{"formula": "antiferrodistortive O3SrTi", "case": "point defect Mo_Ti, charge +2, atom: Ti with 6 O at 1.93 to 1.98 Å, 5.5 Å from the defect", "xc": "HSE06 ΔSCF on r2SCAN geometries", "remark": "such values missed their lab check, which had only other elements", "Ti 2p BE shift vs. pristine crystal [eV]": 0.06}
{"formula": "o-Hf0.5Zr0.5O2 layer with TiN(111) contacts on both sides and a surplus of 5.6 O atoms per nm²", "case": "Ti atom (bonded to 1 C at 2.09 Å and 5 N at 2.10 to 2.17 Å; bonded to the added C; 2.3 Å into the electrode from the electrode's outer plane that the polarization points towards) at C on N's site (1.1 Å into the electrode from the electrode's outer plane that the polarization points towards) in a stack", "xc": "LAK ΔSCF on r2SCAN geometries", "remark": "atoms' shifts narrowly missed their lab check; one small model of the interface; the oxide has a head-to-head domain wall", "ΔBE (Ti 2p, same atom, with defect minus without) [eV]": -0.07}